BaNb8O14 (Pbam), (010) surface, ending in O over half a plane of O and 2 Nb, from the bulk band edges by HSE → conduction band minimum below the vacuum level 5.60 eV
Li$_{2}$CaGeO$_{4}$ (I$\bar{4}$2m, tetragonal), (100) facet, terminated by 2 O over Li$_{2}$CaGe, from the bulk band edges by HSE → conduction band minimum below the vacuum level 2.65 eV
ordered Hg$_{0.5}$Cd$_{0.5}$S (R3m, rhombohedral), (01$\bar{1}$8) facet, terminated by CdS (out of HgCdS$_{2}$) over HgCdS$_{2}$, from the bulk band edges by r²SCAN+rVV10 → conduction band minimum below the vacuum level 5.69 eV
CuInTeS (I2$_{1}$2$_{1}$2$_{1}$, orthorhombic), (101) facet, terminated by Cu over Te, from the bulk band edges by HSE → conduction band minimum below the vacuum level 4.45 eV